Q: What does r2SCAN+D4 give for Cs₂MgBrClI₂ in Immm?
A: The electron effective mass m* is 0.41 m_0.

Task: estimate the PET-OMat-S (machine-learned potential) result for PbGe₅ in P3m1 (remark: metallic, and in good metals electrons carry most of the heat; the lattice part leaves out scattering by electrons, so may be too high).
Answer: lowest zone-centre optic mode frequency (negative when imaginary) 35.57 1/cm, average lattice thermal conductivity at 300 K 7.049 W m-1 K-1, κL perpendicular to c at 300 K 8.448 W m-1 K-1, κL along the c axis at 300 K 4.250 W m-1 K-1 and mean phonon thermal conductivity κph at 300 K, excluding phonon-isotope scattering 7.424 W m-1 K-1

Q: What does MACE-MPA-0 (machine-learned potential) give for Ta₃W₅N₈ in C2/m?
A: The ΔHf is -0.50 eV/atom.

Task: estimate the MACE-MPA-0 (machine-learned potential) result for ScAl2Si in I-4m2.
Answer: c11 79.03 GPa, c12 161.9 GPa, c13 41.01 GPa, c33 169.6 GPa and c44 70.94 GPa